Simulation summary

molybdite (molybdenum(VI) oxide), free-standing 2D crystal, number of layers: 1 by r²SCAN => electron affinity (EA) 6.90 eV; vs measured: MoO3 (Pnma): electron affinity 6.4 eV
Cs2BrCl [R-3m], (11-20) surface, 5.0 Å film by GGA-PBE => electron affinity (EA) 1.32 eV
trigonal Zn3S2Se(11-20) surface [P3m1, trigonal], d_slab = 7.7 Å by HSEsol => electron affinity (EA) 3.26 eV
rhombohedral ZnPbSe2 [R3m, rhombohedral], free-standing 2D crystal, 2-layer slab by LDA (remark: doubtful) => electron affinity (EA) 4.91 eV
orthorhombic MnNa2Cl4(0 1 0) surface [Pbam, orthorhombic], d_slab = 6.0 Å by GGA-PBE => electron affinity (EA) 3.30 eV
aluminum antimonide (AlSb), (1 1 0) surface, d_slab = 6.6 Å by HSE06@PBE => electron affinity (EA) 4.62 eV; vs measured: electron affinity 3.6 eV (single crystal, (110) face, 300 K)
monoclinic ordered Sc0.25Al0.75N(0 1 0) surface [Cm, monoclinic], d_slab = 8.0 Å by GGA-PBEsol => electron affinity (EA) 2.49 eV
Bi4S3Te3 [C2/m], sheet, 2 layers by r²SCAN+D4 => electron affinity (EA) 4.95 eV